First-principles data

the reaction of Al(C2H5)3 with SiH4 to form Al(C2H5)2(SiH3) and C2H6 in the gas phase was studied in ωB97X-D3(BJ), where its first reactant's reacting Al–C bond length equals 1.96 Å, its Mayer bond order of the reacting Al-C bond in the first reactant equals 1.03, its Hirshfeld stockholder charge of the first reactant's aluminum atom equals 0.57 e, its R_H–Si (reacting bond in reactant 2) equals 1.48 Å and its Mayer's bond order for the reacting hydrogen-silicon bond in the second-listed reactant equals 0.96.

gaseous AlPhCl2 was studied in PBE0-D3(BJ), where its Al-C internuclear separation (center-ligand) equals 1.918 Å, its Al-Cl internuclear separation (center-ligand) equals 2.088 Å, its IAO partial charge of the central Al atom equals 1.04 e and its Bader charge of the central Al atom equals 2.35 e.